We ran r2SCAN on BaO4 in P2/m (on the lattice of SrO4) and found that its mean NN distance is 1.604 Å and its mean distance d_avg of the 10 nearest atoms from the Ba site is 2.601 Å.
When La2FeRhGe4 in Amm2 (biaxially strained by +1.5% in the (010) plane, cell otherwise fixed) is calculated with r2SCAN, the mean NN distance is 2.649 Å, the minimum distance from La to its nearest neighbors is 3.256 Å and the distance from lanthanum to the furthest atom in its first coordination sphere is 3.750 Å.